Simulation summary

Crystal & Space group & Case & Method & Remark & Workfunction [eV] \\
\hline
LiRhSe2 & P-3m1, no. 164 & (10-10) surface plane, 16.3 Å thin film & AM05 & - & 4.95 \\
Co3Ni & R-3m, no. 166 & (11-20) surface plane, 7.3 Å thin film & r²SCAN & - & 4.40 \\
Ca3Pt4Si2 & C2/m & (010) surface, 6.4 Å film & r2SCAN+SOC & - & 3.32 \\
PdTa4 & Fmmm, no. 69 & (001) surface plane, 11.1 Å thin film & HISS & - & 5.22 \\
vanadium aluminum carbide & R3m, no. 160 & (11-20) surface plane, 5.8 Å thin film & GGA-PBEsol & - & 4.12 \\
Co2PtNi2Al5 & P4/mmm & (101) surface, 5.5 Å film & r²SCAN & doubtful & 4.18 \\
CdO & Fm-3m & (001) surface, 16.5 Å film & PBEsol+SOC & doubtful & 4.98 \\
Cr5W & C2/m, no. 12 & (110) surface plane, 11.0 Å thin film & AM05 & - & 3.74 \\
CrNTa & P31m, no. 157 & (10-10) surface plane, 13.1 Å thin film & HSE06 & doubtful & 3.76 \\
MoNbV2 & P4/mmm, no. 123 & (110) surface plane, 8.7 Å thin film & GGA-PBEsol & - & 4.61 \\
InY2Zn & P4/mmm, no. 123 & (110) surface plane, 5.1 Å thin film & HSE06 & - & 3.53 \\
Cl6Cs2MnTl & - & (110) slab, roughly 8 angstroms thick, using the ordered phase's crystallographic axes, outermost chlorine atoms replaced by bromine & HSEsol & doubtful: this k-mesh is coarse for a metal & 5.93 \\
Mo4S10Ta & Cm, no. 8 & 2D sheet, layer count 2 & rev-vdW-DF2 & - & 5.88 \\
TaW5 & C2/m, no. 12 & (110) surface plane, 6.0 Å thin film & GGA-PBEsol & - & 4.27 \\
CHf6N2 & P-31m, no. 162 & (11-20) surface plane, 5.6 Å thin film & HISS & - & 3.39 \\
PtSn2 & P21/c & (010) surface, 13.1 Å film & HISS & - & 4.28 \\